DFT results

amorphous InGaZnO4 of low density (5.53 g/cm³), O atom (bonded to 1 In, 1 Ga and 1 Zn; 3.13 Å from the defect) at an O vacancy holding two H (charge +2; as one H on metal and a hydroxyl; the missing O was bonded to 2 In, 1 Ga and 1 Zn; nearest metals Ga at 1.7 Å, Zn at 2.0 Å, In at 2.6 Å, In at 2.9 Å and Ga at 3.1 Å) / r²SCAN (remark: not checked against measurements; a learned potential made the glass; without the cell's charged background, about 0.2 eV higher per unit of positive charge; with the core hole its sign may differ) / O 1s binding energy shift in the initial-state approximation, relative to the O mean in the pristine film: 0.41 eV / O 1s BE shift (initial state only, same atom, defective minus pristine): 0.16 eV